Simulation summary

YMnB (space group Cmcm), (151) surface by r2SCAN -> γ_surf 0.93 J/m2
Ti6AuSn (space group Pm-3), (211) surface by r2SCAN -> γ_surf 1.92 J/m2
face-centered cubic La, (111) face by r2SCAN+rVV10 -> γ_surf 0.87 J/m2
HfBe8Sn7As16 (space group #82), (103) face by r2SCAN (remark: may be polar) -> γ_surf 0.90 J/m2
CdIn2SnAs4 (space group #121), (211) face by r2SCAN+rVV10 -> γ_surf 0.76 J/m2
Be8AlSn7As16 (space group I-4), (114) surface by r2SCAN -> γ_surf 0.85 J/m2
Ti15TcS32 (space group #8), (001) face by r2SCAN -> γ_surf 0.45 J/m2
Ba7SnW8N24 (space group #1), (100) face by r2SCAN (remark: may be polar) -> γ_surf 0.81 J/m2
Fe6Ge5 (space group C2/m), (201) surface by r2SCAN -> γ_surf 1.28 J/m2
Ti5NbIr6 (space group #71), (123) face by r2SCAN -> γ_surf 2.23 J/m2
Nb5Cu (space group P4/mmm), (103) surface by PBEsol -> γ_surf 2.31 J/m2
MnCo3Si4 (space group #146), (21-31) face by r2SCAN -> γ_surf 2.18 J/m2
hexagonal diamond Si, (10-10) face by r2SCAN -> γ_surf 1.36 J/m2; vs experiment: Si (Fd-3m): surface energy 1.23 J/m² ({111} implied)
Hg2Cd2ZnTe5 (space group #5), (100) face by r2SCAN -> γ_surf 0.21 J/m2
ZrMo2 Laves phase, (210) face by r2SCAN -> γ_surf 2.85 J/m2
PdAu6 (space group R-3m), (10-14) surface by r2SCAN -> γ_surf 1.08 J/m2